Ga₈Pd₆Mg, (10-11) thin film, ca. 12 Å thick, in the ordered crystal's own setting, outermost Ga sites occupied by In; LDA; work function φ: 4.39 eV
Fe₆Nb₇ μ phase, (10-11) facet, 12.6 Å thick layer; r²SCAN+rVV10; work function φ: 4.10 eV
Au₃BaSi (I4mm), (100) facet, 7.0 Å thick layer; PBEsol; work function φ: 3.58 eV
Cu₂Ni₃Co (P-3m1), (0001) facet, 6.1 Å thick layer; r2SCAN; work function φ: 5.20 eV
NiNbGe (Pnma), (010) facet, 5.6 Å thick layer; PBEsol; work function φ: 4.67 eV
Cu4Si (I4/m), (110) surface, 7.9 Å film; rev-vdW-DF2; work function φ: 4.34 eV
Zn₂LaMg₂, (100) thin film, ca. 9 Å thick, in the ordered crystal's own setting, outermost La sites occupied by Y; r2SCAN; work function φ: 3.55 eV
BiSnNi, (11-20) thin film, ca. 8 Å thick, in the ordered crystal's own setting, outermost Sn sites occupied by In; PBEsol; work function φ: 4.42 eV